Computed values

Within GGA-PBE, Ga$_2$In$_2$P$_3$Sb (Cmm2, #35) is found to have an average nearest-neighbor distance around Ga (CN = 4) of 2.493 Å.